Relaxed structures from a DFT study of the gas-phase abstraction RhH(CO)4 + CF3 → Rh(CO)4 + CHF3

They can include metastable forms and fragments. Learned potentials proposed many of the starting structures.

The reactants' complex (5 C, 3 F, 1 H, 4 O and 1 Rh atoms, doublet), relaxed in ωB97X-D3(BJ):
14
pbc="F F F"
Rh 0.836 -0.256 -0.615
C -0.889 -1.04 -1.111
O -1.9 -1.502 -1.35
C 1.391 0.294 -2.435
O 1.709 0.608 -3.477
C 2.339 -1.456 -0.246
O 3.19 -2.163 0.019
C 0.842 1.529 0.194
O 0.826 2.544 0.706
H 0.4 -0.697 0.834
F -2.493 1.279 0.893
C -2.422 0.61 2.032
F -1.345 0.944 2.723
F -2.483 -0.695 1.832
